r2SCAN+rVV10 run on magnesium antimonide in R-3c finished: E(VB) − E(VB−1) = 0.37 eV
r2SCAN run on LuAg(SO4)2 in P21/m finished: E(VB) − E(VB−1) = 0.00 eV
r2SCAN run on AgBiPdS3 in P212121 finished: E(VB) − E(VB−1) = 0.00 eV
r2SCAN run on Ag2F8Zn in P4/mcc finished: E(VB) − E(VB−1) = 0.00 eV
r2SCAN+rVV10 run on AgSeTeY in Cmm2 finished: E(VB) − E(VB−1) = 0.39 eV
r2SCAN run on Bi3I2NaO4 in Amm2 finished: E(VB) − E(VB−1) = 0.07 eV
r2SCAN+rVV10 run on AlCs2LiSb2 in Ibam finished: E(VB) − E(VB−1) = 0.03 eV
r2SCAN run on Ga2HfMgO6 in R3 finished: E(VB) − E(VB−1) = 0.00 eV
r2SCAN run on TaAsO4 in Pc finished: E(VB) − E(VB−1) = 0.56 eV
r2SCAN+rVV10 run on Bi2BrClO2 in P4mm finished: E(VB) − E(VB−1) = 0.16 eV
r2SCAN run on Cl3O8Rb3S2Sn2 in C2/m finished: E(VB) − E(VB−1) = 0.79 eV
r2SCAN run on GeNa2OS2 in Cmc21 finished: E(VB) − E(VB−1) = 0.25 eV
r2SCAN run on Cd2Sn3O8 in C2/m finished: E(VB) − E(VB−1) = 0.21 eV
r2SCAN+rVV10 run on C5H6CdCl3N3O2 in C2/c finished: E(VB) − E(VB−1) = 0.01 eV
r2SCAN run on KNaP2Pt in Cmcm finished: E(VB) − E(VB−1) = 0.98 eV
r2SCAN+rVV10 run on CsYCuBr5 in C2/c finished: E(VB) − E(VB−1) = 0.00 eV
r2SCAN+rVV10 run on C21H14N2O2 in P-1 finished: E(VB) − E(VB−1) = 0.08 eV
r2SCAN run on La2O6ScY in P21/c finished: E(VB) − E(VB−1) = 0.00 eV
r2SCAN+rVV10 run on Dy2K3PmS6 in C2/m finished: E(VB) − E(VB−1) = 0.00 eV
r2SCAN+rVV10 run on Ca2Na2S6U in C2/m finished: E(VB) − E(VB−1) = 0.22 eV
r2SCAN+rVV10 run on Be2ClI3 in Cm finished: E(VB) − E(VB−1) = 0.20 eV
r2SCAN run on AlH6Rb3 in Fm-3m finished: E(VB) − E(VB−1) = 0.00 eV
r2SCAN+rVV10 run on AuClCsI2 in I4/mmm finished: E(VB) − E(VB−1) = 0.47 eV
r2SCAN+rVV10 run on Ca4CdSe5 in R-3m finished: E(VB) − E(VB−1) = 0.00 eV
r2SCAN+rVV10 run on SSe5Sr6 in C2/m finished: E(VB) − E(VB−1) = 0.00 eV
r2SCAN run on LiO6SbTe in P-31c finished: E(VB) − E(VB−1) = 0.00 eV
r2SCAN+rVV10 run on Cs2SnSeS2 in C2/m finished: E(VB) − E(VB−1) = 0.04 eV
r2SCAN+rVV10 run on Na2LiTlCl4 in Cmcm finished: E(VB) − E(VB−1) = 0.00 eV
r2SCAN+rVV10 run on CdFO2Sb in P21/m finished: E(VB) − E(VB−1) = 1.39 eV
r2SCAN+rVV10 run on BiS6Sb3 in P21/m finished: E(VB) − E(VB−1) = 0.17 eV
r2SCAN run on Na2O6Rb3Re in C2/m finished: E(VB) − E(VB−1) = 0.07 eV
r2SCAN run on CrKO4Rb in P21/m finished: E(VB) − E(VB−1) = 0.01 eV